DFT results

Crystal	Symmetry	Method	Result	experimental value
BaCa8Pd	P-31m	DFT-r2SCAN	ρ$_{calc}$ 2.26 g/cc; energy above the convex hull of competing phases 19 meV atom⁻¹; cohesive energy E$_c$ 2.43 eV atom⁻¹; density of states at the Fermi energy 0.84 per eV per atom	-
BiGaSb$_2$O$_8$	C2/c	DFT-r2SCAN	ρ$_{calc}$ 7.58 g/cc; energy above the convex hull of competing phases 4 meV atom⁻¹; cohesive energy E$_c$ 4.40 eV atom⁻¹	-
CrN	P63/mmc	DFT-r2SCAN	ρ$_{calc}$ 6.20 g/cc; energy above the convex hull of competing phases 22 meV atom⁻¹; cohesive energy E$_c$ 4.98 eV atom⁻¹	CrN (NaCl type, Fm-3m): density 6.1 g/cm³ (X-ray density, X-ray powder diffraction); CrN (rock-salt, Fm-3m): cohesive energy 5.15 eV per atom
Ba2YFeO6	Fm-3m	r2SCAN+U	ρ$_{calc}$ 6.21 g/cc	-
Na$_4$Al$_3$Ge$_3$O$_{12}$Br	P-43n	DFT-r2SCAN	ρ$_{calc}$ 2.93 g/cc; energy above the convex hull of competing phases -15 meV atom⁻¹; cohesive energy E$_c$ 5.10 eV atom⁻¹	-
Ba$_4$Bi$_2$CdZnO$_{12}$	R-3m	r2SCAN+rVV10	ρ$_{calc}$ 7.59 g/cc; energy above the convex hull of competing phases 68 meV atom⁻¹; cohesive energy E$_c$ 4.50 eV atom⁻¹; density of states at the Fermi energy 0.44 per eV per atom	-
Cu$_3$AlTe$_4$	Pmn2$_1$	DFT-r2SCAN	ρ$_{calc}$ 5.78 g/cc; energy above the convex hull of competing phases 24 meV atom⁻¹; cohesive energy E$_c$ 3.28 eV atom⁻¹; density of states at the Fermi energy 0.61 per eV per atom	-
LiMn$_4$Ge$_3$Te$_8$	P4mm	DFT-r2SCAN	ρ$_{calc}$ 5.24 g/cc; cohesive energy E$_c$ 3.15 eV atom⁻¹; density of states at the Fermi energy 0.26 per eV per atom	-
KAcS2	Fd-3m	r2SCAN+rVV10	ρ$_{calc}$ 4.49 g/cc; energy above the convex hull of competing phases -75 meV atom⁻¹; cohesive energy E$_c$ 4.92 eV atom⁻¹	-
Ni$_2$GaAl$_2$	P3m1	DFT-r2SCAN	ρ$_{calc}$ 5.94 g/cc; energy above the convex hull of competing phases -8 meV atom⁻¹; cohesive energy E$_c$ 4.45 eV atom⁻¹; density of states at the Fermi energy 0.24 per eV per atom	-
TlGaTeS	Fmmm	DFT-r2SCAN	ρ$_{calc}$ 6.32 g/cc; energy above the convex hull of competing phases 48 meV atom⁻¹; cohesive energy E$_c$ 3.11 eV atom⁻¹	-
BiCoO(PO$_4$)	P2$_1$/c	r2SCAN+U	ρ$_{calc}$ 6.13 g/cc; energy above the convex hull of competing phases -16 meV atom⁻¹	-
CaTeO3	Pnma	DFT-r2SCAN	ρ$_{calc}$ 4.76 g/cc; energy above the convex hull of competing phases 32 meV atom⁻¹; cohesive energy E$_c$ 4.68 eV atom⁻¹	-
Na$_7$Ge$_3$Se$_7$	P-1	r2SCAN+rVV10	ρ$_{calc}$ 3.67 g/cc; energy above the convex hull of competing phases 26 meV atom⁻¹; cohesive energy E$_c$ 3.25 eV atom⁻¹	-
α-NaVO$_3$	C2/c	r2SCAN+rVV10	ρ$_{calc}$ 3.01 g/cc; energy above the convex hull of competing phases -38 meV atom⁻¹; cohesive energy E$_c$ 5.44 eV atom⁻¹	density 2.91 g/cm³ (α, monoclinic, single crystal, calculated from measured cell, X-ray density)
BaLa2ZnTeS4	I4/mcm	DFT-r2SCAN	ρ$_{calc}$ 5.15 g/cc; cohesive energy E$_c$ 4.81 eV atom⁻¹	-
La$_{16}$As$_2$O$_{16}$Te$_3$Se$_2$	C2/m	r2SCAN+rVV10	ρ$_{calc}$ 6.17 g/cc; energy above the convex hull of competing phases 34 meV atom⁻¹; cohesive energy E$_c$ 6.67 eV atom⁻¹	-
LiCu$_2$GaS$_4$	I-4	DFT-r2SCAN	ρ$_{calc}$ 3.71 g/cc; energy above the convex hull of competing phases 90 meV atom⁻¹; cohesive energy E$_c$ 3.66 eV atom⁻¹; density of states at the Fermi energy 0.73 per eV per atom	-
HfAlB$_4$	P6/mmm	DFT-r2SCAN	ρ$_{calc}$ 7.49 g/cc; energy above the convex hull of competing phases 90 meV atom⁻¹; cohesive energy E$_c$ 6.27 eV atom⁻¹; density of states at the Fermi energy 0.21 per eV per atom	-
CdIr$_2$Se$_4$	Fd-3m	DFT-r2SCAN	ρ$_{calc}$ 8.75 g/cc; cohesive energy E$_c$ 4.11 eV atom⁻¹	-
Ti2TaN3	P63/mmc	DFT-r2SCAN	ρ$_{calc}$ 8.95 g/cc; energy above the convex hull of competing phases 17 meV atom⁻¹; cohesive energy E$_c$ 7.01 eV atom⁻¹; density of states at the Fermi energy 0.32 per eV per atom	-
AgCuSiTe$_3$	Cc	r2SCAN+rVV10	ρ$_{calc}$ 5.84 g/cc; energy above the convex hull of competing phases 29 meV atom⁻¹; cohesive energy E$_c$ 3.34 eV atom⁻¹	-
Be$_8$GeSi$_2$As$_2$Se$_7$	P-4m2	DFT-r2SCAN	ρ$_{calc}$ 4.17 g/cc; energy above the convex hull of competing phases 18 meV atom⁻¹; cohesive energy E$_c$ 4.05 eV atom⁻¹	-
Sr$_2$YbNb$_4$O$_8$Te	P2$_1$/m	DFT-PBEsol	ρ$_{calc}$ 6.77 g/cc; energy above the convex hull of competing phases 28 meV atom⁻¹	-
PaNi2Ge2	I4/mmm	DFT-PBEsol	ρ$_{calc}$ 10.55 g/cc; density of states at the Fermi energy 0.57 per eV per atom	-
Sc$_4$HfTiN$_6$	C2/m	DFT-r2SCAN	ρ$_{calc}$ 6.15 g/cc; energy above the convex hull of competing phases 22 meV atom⁻¹; cohesive energy E$_c$ 6.79 eV atom⁻¹; density of states at the Fermi energy 0.22 per eV per atom	-
Zr2Ru3Sb2	R3m	DFT-r2SCAN	ρ$_{calc}$ 9.42 g/cc; energy above the convex hull of competing phases -129 meV atom⁻¹; cohesive energy E$_c$ 5.75 eV atom⁻¹	-
Nd$_2$ReC$_2$	Pnma	DFT-r2SCAN	ρ$_{calc}$ 9.03 g/cc; energy above the convex hull of competing phases -55 meV atom⁻¹; density of states at the Fermi energy 0.36 per eV per atom	-
FeTiO$_3$	P-1	r2SCAN+U	ρ$_{calc}$ 4.74 g/cc; energy above the convex hull of competing phases -15 meV atom⁻¹	FeTiO3 (ilmenite, R-3): density 4.82 g/cm³
In$_4$ON$_3$	I-42m	r2SCAN+rVV10	ρ$_{calc}$ 6.78 g/cc; energy above the convex hull of competing phases 109 meV atom⁻¹; cohesive energy E$_c$ 3.88 eV atom⁻¹; density of states at the Fermi energy 0.14 per eV per atom	-
TcGa2Sn	Cmce	r2SCAN+rVV10	ρ$_{calc}$ 7.44 g/cc; energy above the convex hull of competing phases 258 meV atom⁻¹; cohesive energy E$_c$ 4.00 eV atom⁻¹; density of states at the Fermi energy 0.33 per eV per atom	-
Si$_2$O	P6$_3$/mmc	r2SCAN+D4	ρ$_{calc}$ 2.27 g/cc; energy above the convex hull of competing phases 406 meV atom⁻¹; density of states at the Fermi energy 0.09 per eV per atom	-